r2SCAN run on Co2 Hf2 In5 Zr2 in P2/m finished: cell parameter a = 7.501 angstrom, lattice constant b = 3.262 angstrom, unit cell dimension c = 9.029 angstrom
r2SCAN run on InGa3AsBi3 in Pmm2 finished: cell parameter a = 4.429 angstrom, lattice constant b = 4.426 angstrom, unit cell dimension c = 12.67 angstrom, mass per unit volume = 6.858 g/cc, mean nearest-neighbour (NN) spacing = 2.688 angstrom, average distance d_avg from Bi to the 4 nearest atoms = 2.777 angstrom
r2SCAN+rVV10 run on 1T-zirconium ditelluride in P-3m1, Fe-on-Zr substitution (Fe_Zr), site fraction 1/9 finished: cell parameter a = 3.972 angstrom, unit cell dimension c = 6.713 angstrom, average distance from the dopant site to its 6 nearest neighbors = 2.808 angstrom, change in cell volume per atom = -0.943 %
r2SCAN run on Ge2 Si7 Sn3 in Pm finished: cell parameter a = 7.071 angstrom, lattice constant b = 4.064 angstrom, unit cell dimension c = 9.926 angstrom
HSE06 run on SiO2 (silica) in C2/c, Nb-on-Si substitution (Nb_Si) (site 1 of 2), site fraction 1/18 finished: cell parameter a = 14.21 angstrom, lattice constant b = 5.014 angstrom, unit cell dimension c = 8.905 angstrom, average distance from the dopant site to its 4 nearest neighbors = 1.900 angstrom, change in cell volume per atom = 2.557 %
r2SCAN run on BaScAu in P4/nmm finished: cell parameter a = 4.877 angstrom, unit cell dimension c = 7.609 angstrom
PBEsol run on La8CuSn2 in P-1 finished: cell parameter a = 5.316 angstrom, lattice constant b = 6.810 angstrom, unit cell dimension c = 10.03 angstrom, mass per unit volume = 7.100 g/cc, mean nearest-neighbour (NN) spacing = 3.105 angstrom, shortest interatomic distance = 2.957 angstrom
r2SCAN run on Ag1 As1 Sn1 Te3 in P21/m, Ga-on-Sn substitution (Ga_Sn), site fraction 1/4 finished: cell parameter a = 8.761 angstrom, lattice constant b = 4.107 angstrom, unit cell dimension c = 9.937 angstrom, average distance from the dopant site to its 10 nearest neighbors = 3.402 angstrom, change in cell volume per atom = -1.218 %
r2SCAN run on Ag1 Pd3 S4 in P42/m, N-on-S substitution (N_S), site fraction 1/16 finished: cell parameter a = 6.605 angstrom, unit cell dimension c = 6.550 angstrom, average distance from the dopant site to its 4 nearest neighbors = 2.110 angstrom, change in cell volume per atom = -2.468 %
HSE06+D3 run on ordered Sb2S0.5Te2.5 in C2/m finished: cell parameter a = 20.47 angstrom, lattice constant b = 4.191 angstrom, unit cell dimension c = 7.242 angstrom, mass per unit volume = 6.230 g/cc, mean nearest-neighbour (NN) spacing = 2.955 angstrom, angle β between the conventional lattice vectors a and c = 96.83 deg
r2SCAN+rVV10 run on ZrS3 (zirconium trisulfide) in P21/m, Rh-on-Zr substitution (Rh_Zr), site fraction 1/8 finished: cell parameter a = 5.063 angstrom, lattice constant b = 3.662 angstrom, unit cell dimension c = 9.157 angstrom, average distance from the dopant site to its 8 nearest neighbors = 2.689 angstrom, change in cell volume per atom = 0.858 %
r2SCAN run on C2 Ge1 Hf4 P1 in P-6m2 finished: cell parameter a = 3.363 angstrom, unit cell dimension c = 12.67 angstrom, mass per unit volume = 11.26 g/cc, mean nearest-neighbour (NN) spacing = 2.411 angstrom, shortest interatomic distance = 2.294 angstrom
PBEsol run on Bi1 I1 Sr2, slab model of the (11-20) surface, with a thickness of about 10 Å, orientation given in the ordered crystal's own axes finished: cell parameter a = 8.219 angstrom, lattice constant b = 8.412 angstrom, mean nearest-neighbour (NN) spacing = 3.261 angstrom, geometric thickness (center to center of the outermost atoms) = 7.793 angstrom
r2SCAN run on As3 Cs1 Mg2 Zn2 in P-4m2 finished: cell parameter a = 4.305 angstrom, unit cell dimension c = 10.77 angstrom
PBEsol run on Pt2 Rh1 in I4/mmm finished: cell parameter a = 2.735 angstrom, unit cell dimension c = 11.65 angstrom
r2SCAN run on chalcopyrite magnesium silicon phosphide, Sr-on-Mg substitution (Sr_Mg), site fraction 1/10 finished: cell parameter a = 5.820 angstrom, unit cell dimension c = 9.996 angstrom, average distance from the dopant site to its 4 nearest neighbors = 2.857 angstrom, change in cell volume per atom = 1.868 %
r2SCAN run on ZrCuSi in Pnma finished: cell parameter a = 6.509 angstrom, lattice constant b = 3.922 angstrom, unit cell dimension c = 7.253 angstrom, mass per unit volume = 6.560 g/cc, mean nearest-neighbour (NN) spacing = 2.499 angstrom, shortest interatomic distance = 2.361 angstrom
r2SCAN run on tetragonal STO in I4/mcm, vanadium-on-Sr substitution, site fraction 1/8 finished: cell parameter a = 5.484 angstrom, unit cell dimension c = 7.790 angstrom, average distance from the dopant site to its 12 nearest neighbors = 2.706 angstrom, change in cell volume per atom = -1.703 %
PBEsol run on ordered Ge2.5Si1.5C3 in Cm finished: cell parameter a = 5.539 angstrom, lattice constant b = 3.198 angstrom, unit cell dimension c = 19.98 angstrom
r2SCAN run on Cs5KBi2 in P-6m2 finished: cell parameter a = 6.575 angstrom, unit cell dimension c = 12.05 angstrom
PBEsol run on As1 I6 Mn1 Tl1 in P312 finished: cell parameter a = 7.312 angstrom, unit cell dimension c = 7.437 angstrom
r2SCAN run on ordered Sn1.5Si5.5C in P3m1 finished: cell parameter a = 3.806 angstrom, unit cell dimension c = 25.45 angstrom
r2SCAN run on Al6 Pt1 Sr1 in P4/mmm, Ag-on-Pt substitution (Ag_Pt), site fraction 1/4 finished: cell parameter a = 4.354 angstrom, unit cell dimension c = 8.498 angstrom, average distance from the dopant site to its 8 nearest neighbors = 2.653 angstrom, change in cell volume per atom = 0.881 %
r2SCAN run on Hf2Ta3VC6 in C2/m finished: cell parameter a = 10.51 angstrom, lattice constant b = 3.165 angstrom, unit cell dimension c = 8.977 angstrom
r2SCAN run on Fe3 Sn1 Ta2 in P63/mmc finished: cell parameter a = 4.961 angstrom, unit cell dimension c = 8.362 angstrom
r2SCAN run on Sc2AsSe in P63/mmc finished: cell parameter a = 3.839 angstrom, unit cell dimension c = 12.92 angstrom
r2SCAN run on Ta2NiAl3 in R-3m, Cu substituting for Ni, 1 in 4 finished: cell parameter a = 5.082 angstrom, unit cell dimension c = 11.81 angstrom, average distance from the dopant site to its 6 nearest neighbors = 2.487 angstrom, change in cell volume per atom = 0.439 %
r2SCAN run on In2 Ni9 Sn1 in P4/mmm, Pd-on-Ni substitution (Pd_Ni) (site 1 of 4), site fraction 1/36 finished: cell parameter a = 3.712 angstrom, unit cell dimension c = 11.08 angstrom, average distance from the dopant site to its 12 nearest neighbors = 2.666 angstrom, change in cell volume per atom = 0.865 %
r2SCAN run on Co1 Mn2 O6 Ti1 in R3, Mg-on-Mn substitution (Mg_Mn) (site 1 of 2), site fraction 1/8 finished: cell parameter a = 5.016 angstrom, unit cell dimension c = 13.80 angstrom, average distance from the dopant site to its 6 nearest neighbors = 2.083 angstrom, change in cell volume per atom = -0.738 %
r2SCAN run on geikielite (magnesium titanate), Hf-on-Mg substitution (Hf_Mg), site fraction 1/8 finished: cell parameter a = 5.086 angstrom, unit cell dimension c = 13.93 angstrom, average distance from the dopant site to its 6 nearest neighbors = 2.073 angstrom, change in cell volume per atom = 1.739 %
r2SCAN run on VWSi4 in P4/mmm finished: cell parameter a = 3.168 angstrom, unit cell dimension c = 7.774 angstrom, mass per unit volume = 7.388 g/cc, mean nearest-neighbour (NN) spacing = 2.539 angstrom, shortest interatomic distance = 2.481 angstrom
r2SCAN+D3(BJ) run on Br6 Ir1 Li2 in P-31m finished: cell parameter a = 6.503 angstrom, unit cell dimension c = 6.050 angstrom, mass per unit volume = 5.137 g/cc, mean nearest-neighbour (NN) spacing = 2.523 angstrom, average distance d_avg from Br to the 3 nearest atoms = 2.602 angstrom